## NbFeCoSi (F-43m)
HSE06 results
remark: without LO-TO splitting
maximum zone-center phonon frequency (no LO-TO splitting): 292 1/cm

## Ti6GaO (R-3)
PBEsol results
remark: without LO-TO splitting
maximum zone-center phonon frequency (no LO-TO splitting): 553 1/cm

## In3Al2P5 (R3m)
r²SCAN results
remark: without LO-TO splitting
maximum zone-center phonon frequency (no LO-TO splitting): 448 1/cm

## Tl2HgSiSe4 (I-42m), under +1.2% shear between [110] and [001]
SevenNet-0 (machine-learned potential) results
remark: without LO-TO splitting
maximum zone-center phonon frequency (no LO-TO splitting): 350 1/cm